Simulation summary

Formula, Symmetry, System, Method, Remark, VBM depth below vacuum [eV]
ZrSSe, "Pmn2₁, No. 31", "two-dimensional crystal, thickness of 2 layers", rVV10, doubtful, 6.00